Simulation summary

r²SCAN run on monoclinic hafnium oxide in P2₁/c, substitutional Zr impurity at the Hf site complexed with a substitutional Sr impurity at the Hf site, charge -2, atom: Sr with 7 O at 2.27 to 2.46 Å, part of the defect finished: net Bader charge on Sr in the ground state = 1.57 e
r²SCAN run on HfZrO₄ (HZO) in Pc, substitutional Sr impurity at the Hf site complexed with a substitutional Ga impurity at the Hf site, polar orthorhombic phase, Hf and Zr in alternate (001) planes, charge -3, atom: Sr with 8 O at 2.34 to 3.10 Å, part of the defect finished: net Bader charge on Sr in the ground state = 1.59 e